First-principles data

When AgTl2AsTe2 in I-4m2 is calculated with DFT-LDA (remark: doubtful: it includes the strain energy of another functional's geometry), the formation energy from the elements is 0.0 eV/atom.